First-principles data

hydroxylated (0001) surface of α-Al₂O₃ with a bridging OH density of 15.3 nm⁻², reaction O-H* + SiPh(OMe)3 → O-SiPh(OMe)2* + MeOH (first ligand exchange), 1.37 nm² simulation cell by rev-vdW-DF2//r²SCAN+rVV10 (remark: r2SCAN+rVV10 missed its lab check on barriers; a higher saddle may lie on the way) => activation energy from the adsorbed state 1.26 eV, TS energy vs. separated reactants 0.25 eV, reverse barrier from the adsorbed products 1.44 eV, effective energy barrier including the desorption step (largest climb from any state to any later state) 1.26 eV
amorphous-phase InGaZnO₄, O atom (bonded to 2 In and 1 Zn; 3.03 Å from the defect) at an O vacancy holding one H (charge +1; as H on metal; the missing O was bonded to 1 In, 1 Ga and 1 Zn; nearest metals In at 1.9 Å, Ga at 2.3 Å, Zn at 2.4 Å, In at 2.8 Å and In at 3.4 Å) by r2SCAN (remark: not checked against measurements; a learned potential made the glass; without the cell's charged background, about 0.2 eV higher per unit of positive charge; with the core hole its sign may differ) => initial-state O 1s core-level binding energy shift relative to the O average in the defect-free film -0.25 eV, initial-state O 1s core-level binding energy shift relative to the same atom in the defect-free structure 0.30 eV
Cl-terminated m-HfO₂(1̄11) (9.2 Cl nm⁻²), reaction Hf(CH3)* + 3 Cl* → Hf vacancy + HfCl3(CH3)(g) at a top Hf atom (originally bonded to 4 O and 3 Cl), in-plane supercell area: 1.31 nm2 by ωB97M-V//r²SCAN+rVV10 (remark: not checked against measurements; includes the strain of a crowded layer; may include a rearrangement of the surface) => ΔE_des of the etch product 1.80 eV
SiH2N(CH3)2 adsorbed on Mo(111) by r²SCAN+rVV10//rev-vdW-DF2 (remark: the same calculation in rev-vdW-DF2 missed its lab check) => E_f (vs. CH₄(g), NH₃(g), SiH₄(g), H₂(g)) -1.84 eV
decomposition of chemisorbed or physisorbed Ti(NH)Br₄ to surface-bound Ti(NH)Br₃ and Br on N/Ti-terminated TiN(100) by harmonic transition-state theory on rev-vdW-DF2 (remark: this method missed its lab check on barriers) => lg(k_fwd/s⁻¹) at 200 °C 8.6, lg(k_fwd/s⁻¹) at 300 °C 9.3, lg(k_fwd/s⁻¹) at 400 °C 9.8, log10 k_b (s⁻¹ per site, unit coverages) at 300 °C 1.4
gas-phase dissociation TiF4(py)⁻ (in loosely held pieces) → TiF4⁻ + pyridine, py: pyridine by ωB97M-V//ωB97X-D3(BJ) (remark: not checked against measurements) => ΔE_diss(0 K) 0.40 eV
isolated CO molecule on unsupported graphene with a V_6 pore (one hexagon removed) lined by 6 O atoms in place of C by r²SCAN+rVV10 => zero-point energy shift of the penetration transition state relative to the free-gas limit 0.039 eV
the reaction SiFI* → SiI* + F* on Si-terminated ZrSi2(021) (axes c < a < b) by optB88-vdW//rev-vdW-DF2 (remark: not checked against measurements) => surface reaction energy ΔE, each adsorbate in its own cell -0.32 eV
gaseous SbMe2(SMe)⁻, doublet, anion of: (methanethiolato)dimethylantimony by ωB97X-D3(BJ) => Hirshfeld partial charge on antimony -0.03 e, sum of Hirshfeld atomic charges within each CH3 ligand -0.21 e, Hirshfeld charge on the methanethiolato ligand -0.56 e, spin population (Hirshfeld) of the antimony atom 0.64, Hirshfeld spin population per CH3 ligand 0.05, Hirshfeld spin population on the methanethiolato ligand 0.27
Ru(0001), with a quarter layer of O in hcp hollows (2×2), C atom (bonded to H, C and N; C-C 1.36 Å, C-N 1.38 Å) of intact adsorbed imidazole, coverage 0.99 per nm² by PBEsol ΔSCF on r²SCAN+rVV10 geometries (remark: its lab check passed, but had no case like this) => C 1s XPS peak position on a Fermi-referenced binding-energy scale calibrated with one measured line 285.27 eV
amorphous oxide with a metal composition of In:Ga:Zn = 1:1:2, Zn atom (bonded to 4 O at 1.91 to 2.08 Å), pristine, quenched model 1 by HSE06 on r²SCAN geometries (remark: such values missed their lab check; a learned potential made the glass) => ⁶⁷Zn quadrupole coupling C_Q (eQV_zz/h) 20.9 MHz
clean, dimerized Si₀.₅Ge₀.₅(100) with p(2x2) dimer buckling, Si atom (in C4H12NSi; bonded to 2 C and N, and to Ge of the surface) of reacted SiMe2(NMe2)2 (split into C4H12NSi (on Ge and Si) and C2H6N (on Si)), surface coverage 0.82 nm⁻² by PBEsol ΔSCF on r²SCAN+rVV10 geometries (remark: its lab check passed, but had no case like this; one random arrangement of the alloy; other products may be lower) => Si 2p3/2 BE (vs. E_vac of the adsorbate-free surface, one-point calibration to experiment) 105.97 eV, Si 2p3/2 BE shift from the substrate signal 1.68 eV
quartz (O₂Si) [P3₂21, No. 154], complex formed by a substitutional Sn impurity at the Si site and a H interstitial, charge 0, spin 1/2, about C1 symmetry, nucleus: O with 2 Si at 1.62 Å, 3.4 Å from the atom with the most spin by DD-PBE0 on HSE06 geometries => isotropic ¹⁷O hyperfine constant A_iso -7.62 MHz, electron–nuclear dipolar coupling constant T for ¹⁷O (A∥ = A_iso + 2T) -1.33 MHz, nuclear quadrupole coupling constant of ¹⁷O -5.42 MHz, local spin population from Voronoi analysis 0.019 electrons
Nb [Im-3m], free-standing 0.47 nm thick (110) film, 2 atomic layers, 300 K, current along [1-1-1] by PBEsol on rescaled r²SCAN geometries (remark: not checked against measurements) => ballistic conductance per width G/W at -0.2 eV relative to the Fermi level 9.47 G₀/nm, ballistic conductance per width G/W at -0.1 eV relative to the Fermi level 10.3 G₀/nm, ballistic conductance per width G/W at +0.1 eV relative to the Fermi level 9.90 G₀/nm, ballistic conductance per width G/W at +0.2 eV relative to the Fermi level 9.90 G₀/nm
gaseous WO2Et2⁻, doublet, anion of: diethyldioxotungsten by ωB97X-D3(BJ) => Hirshfeld partial charge on tungsten 0.52 e, partial charge per O atom (Hirshfeld) -0.49 e, charge per ethyl group (Hirshfeld) -0.27 e, spin population (Hirshfeld) of the tungsten atom 0.81, Hirshfeld N_α − N_β for each O atom 0.01, Hirshfeld spin population on each ethyl ligand 0.08
the reaction CH3C(O)CHCCH2* → CH3CCHCCH2* + O* on Si-terminated PtSi(011) (axes b < a < c) by harmonic transition-state theory on optB88-vdW//rev-vdW-DF2 (remark: the same calculation in rev-vdW-DF2 missed its lab check on barriers; the surface itself rearranges) => log10 k_b (s⁻¹ per site, unit coverages) at 300 °C -1.1
aqueous cleavage of the B-N bond of B(OH)2-NHBH2 (a cluster model of boron nitride) by HF with H3O⁺, with 3 extra water molecules treated explicitly, 1 mol L⁻¹ preassembled etchant, via an associative pathway by ωB97M-V/SMD//B3LYP-D4 (remark: this method missed its lab check) => ΔG_RC relative to isolated reactants (T = 25 °C) 22.8 kJ mol⁻¹, relative Gibbs energy of TS1 (B-F bond forming and H transfer, 25 °C, separated reactants taken as zero) 59.5 kJ mol⁻¹, ΔG for forming the first intermediate, an adduct, from the separate reactants at 25 °C 39.2 kJ mol⁻¹, Gibbs free energy change from the separated reactants to the second intermediate, an adduct, at 25 °C 17.6 kJ mol⁻¹, TS3 free energy referenced to the free reactants (H transfer, 25 °C) 52.7 kJ mol⁻¹, Int3 adduct free energy vs. free reactants (25 °C) 32.8 kJ mol⁻¹
rutile polymorph of TiO₂, (110)-oriented film under -1% biaxial strain, space group Imma by r²SCAN+rVV10 (remark: not checked against measurements) => mean titanium–ligand distance 1.942 Å, minimum bond length around Ti 1.900 Å, effective CN of Ti atoms 5.9, maximum Ti displacement from the ideal position 0.08 Å, maximum O displacement from the ideal position 0.01 Å
Cu [Fm3̄m, No. 225], substitutional Ru-F pair (both on Cu sites), 108-site supercell, 2.90 Å apart, on lattice sites 2.53 Å apart, sharing no host neighbours by r2SCAN => V_rel(pair) − ΣV_rel(isolated defects) -0.4 Å^3, largest displacement among the host lattice atoms 0.08 Å, Ru Bader charge -0.20 e, shortest Ru-Cu interatomic distance 2.54 Å, displacement of Ru from the ideal lattice site 0.06 Å, F Bader charge -0.75 e
Si(100)-(2×1), with one Cl on each dimer atom, etch step (*O)(*Si)(*SiCl)SiCl + HCl(g) → (*Si)(*SiCl)SiCl2···*OH (HCl adding across the Si-O back bond; O inserted in one of its back bonds), 1.18 nm² cell by transition-state theory on HSE06-D3(BJ)//r²SCAN+rVV10 with a CCSD(T) cluster correction (remark: r2SCAN+rVV10 missed its lab check on barriers) => common logarithm of the rate in s⁻¹ per empty site for crossing the barrier from the gas at 1 Torr and 25 °C -21.4, common logarithm of the rate in s⁻¹ per empty site for crossing the barrier from the gas at 1 Torr and 250 °C -11.2, common logarithm of the rate in s⁻¹ per empty site for crossing the barrier from the gas at 1 Torr and 600 °C -5.6, log10 of the forward rate constant (s⁻¹) at 25 °C, starting from the adsorbed reactant -14.9
gaseous OsOCl3⁻, singlet, anion of: trichlorooxoosmium by r²SCAN-D4//ωB97X-D3(BJ) => relative electronic energy of the triplet (singlet = 0) 0.10 eV
amorphous oxide with a metal composition of In:Ga:Zn = 2:1:2, O atom (bonded to 1 In and 2 Ga; to 2 In and 2 Ga without the defect; 2.87 Å from the defect) at an O vacancy holding one H (charge +1; as H on metal; the missing O was bonded to 1 In, 1 Ga and 2 Zn; nearest metals Zn at 2.0 Å, Zn at 2.0 Å, Ga at 2.2 Å, In at 2.9 Å and Zn at 3.1 Å) by r2SCAN (remark: not checked against measurements; a learned potential made the glass; includes a lasting rearrangement of the glass; without the cell's charged background, about 0.2 eV higher per unit of positive charge; with the core hole its sign may differ) => initial-state O 1s core-level binding energy shift relative to the O average in the defect-free film -0.18 eV, initial-state O 1s core-level binding energy shift relative to the same atom in the defect-free structure -0.09 eV
the gas-phase ion-pair formation e⁻ + BBr3(PMe3) → BBr3⁻ + PMe3⁺ + e⁻ by PBE0-D3(BJ)//ωB97X-D3(BJ) (remark: not checked against measurements) => 0 K thermochemical threshold energy 8.29 eV
wurtzite-structure AlN with 6.25% cation-site occupancy by zirconium and 2.08% charge-compensating metal-site vacancies, (0001) film, -3% epitaxial strain, one Al₄₄Zr₃N₄₈ SQS supercell by r²SCAN+rVV10 => density 3.610 g/cm³, effective polar phonon frequency perpendicular to c 688 1/cm, effective polar phonon frequency for E ∥ c 555 1/cm
gas-phase electron-impact dissociative ionization e + C₂HF → C₂H⁺ + F + 2e, parent molecule: fluoroacetylene by r²SCAN-D4//ωB97X-D3(BJ) => 0 K thermochemical threshold energy 16.88 eV
dimerized Ge(100)-(2×1) with one terminal Ge-H bond per dimer atom, etch step (*Ge)2(*GeH)GeH + H2O(g) → (*Ge)2GeH(OH) + *GeH2 (H2O breaking the Ge-Ge dimer bond), lateral cell size: 1.28 nm² by RPBE//r²SCAN+rVV10 (remark: not checked against measurements) => energy of adsorption before reaction (negative = favourable) 0.09 eV, reaction energy ΔE_r (product relative to isolated reactants) 0.45 eV
AlN(10-10), with one F on each top Al and one H on each top N by r²SCAN+rVV10 (remark: a thin slab's edges, which may be those of its other face) => absolute VBM position (vacuum level = 0) -8.53 eV, E_CBM (vs. vacuum) -3.27 eV
amorphous oxide of Ga and Zn in the atomic ratio 1:5, Ga atom (bonded to 4 O; 3.47 Å from the defect) at interstitial H (charge -1; as H on metal; nearest metals Zn at 1.6 Å, Zn at 1.7 Å, Zn at 3.2 Å, Zn at 3.2 Å and Zn at 3.2 Å) by HSE06 on r²SCAN geometries (remark: such values missed their lab check; a learned potential made the glass; usually not the lowest form at this charge) => nuclear quadrupole coupling constant C_Q of ⁷¹Ga 27.5 MHz
β-N₄Si₃, substitutional Ce impurity at the Si site by DD-RSH-CAM (remark: not checked against measurements) => full width at half maximum of the emission band at 300 K for hole capture at charge -1 0.71 eV
gaseous Mo(CO)4(CNMe), name: tetracarbonyl(methyl isocyanide)molybdenum by r²SCAN-D4//ωB97X-D3(BJ) => vertical ionization energy 7.72 eV
RhAl intermetallic [Pm3̄m, No. 221], (111) surface plane, outer planes as cut: Rh/Al/Rh/Al at depths of 0.0/0.9/1.7/2.6 Å by r²SCAN+rVV10//rev-vdW-DF2 (remark: not checked against measurements) => surface energy σ (at mid-range chemical potentials) 2.98 J/m2
gas-phase dissociative ionization e⁻ + In(allyl)Me2 → InMe2⁺ + allyl + 2 e⁻ by B2GP-PLYP-D3(BJ)//ωB97X-D3(BJ) (remark: not checked against measurements) => 0 K thermochemical threshold energy 7.88 eV